First-principles data

| compound | space group | method | remark | ΔE relative to the I4̄ configuration [meV per atom] |
|---|---|---|---|---|
| triclinic CdAg₂GeSe₄ | P1 | PBE+D3(BJ) | - | 9.683 |
| orthorhombic GaAuGeTe₄ | Aem2 | GGA-PBEsol | doubtful: it includes the strain energy of another functional's geometry | 53.09 |
| orthorhombic lithium copper gallium sulfide (LiCuGa₂S₄) | Aem2 | PET-OMat-S (machine-learned potential) | - | 41.34 |
| orthorhombic ordered InP₀.₂₅As₀.₂₅Sb₀.₅ | Ama2 | GGA-PBE | doubtful: it includes the strain energy of another functional's geometry | 7.243 |
| MgAg2SiS4 | P1 | optB88-vdW | doubtful: it includes the strain energy of another functional's geometry | 25.83 |
| orthorhombic ordered Cd₀.₅Zn₀.₅SnSb₂ | Fmm2 | GGA-PBE | - | 6.593 |
| orthorhombic zinc aluminum selenide (ZnAl₂Se₄) | Aem2 | PET-OMAD-S (machine-learned potential) | - | 14.33 |
| In2GaAlN4 | Aem2 | GGA-PBEsol | doubtful: it relaxed to a cell whose proportions differ from the given one's by over 8% | 8.963 |